TASK gives O vacancy in the vicinity of the a-SiO2/a-La2O3 interface (2.4 Å into the amorphous La2O3 from interface 1) (remark: one site in one model; shallow levels aren't counted; a charge that is stable in HSE06 wasn't tried in r2SCAN; a lower structure may be missing; a broken-symmetry spin state) a stable charge with the Fermi level at the VBM of amorphous La2O3 of 2 e and a stable charge with the Fermi level at the CBM of amorphous La2O3 of -2 e.